Calculated properties

According to HISS, VCo3 (P6_3/mmc, #194) (-3% biaxial strain in the (0001) plane) has a calculated bandgap energy of 0.00 eV.

At the HISS level, TaNi3Si2 (C2/m) shows a calculated bandgap energy of 0.00 eV.

According to DFT-r2SCAN, KGaS2 (I-42d, #122) has a calculated bandgap energy of 3.15 eV.

According to r2SCANh, MgCdBe2Te4 (P3m1) has a calculated bandgap energy of 2.55 eV.

According to HISS, Fe2InSi (P4/mmm, #123) (spins alternating (100) planes) has a calculated bandgap energy of 0.00 eV.

At the revM11 level, SnTeS4 (P-1, #2) (-1% biaxial strain in the (100) plane) shows a calculated bandgap energy of 5.87 eV.

According to DFT-HSE06, Co2OS (Pmmn, #59) (remark: doubtful: a missing or small moment may come from starting with too little spin, or none) has a calculated bandgap energy of 0.00 eV.

At the DFT-HSE06 level, IrSbTe (P21/c) shows a calculated bandgap energy of 0.45 eV.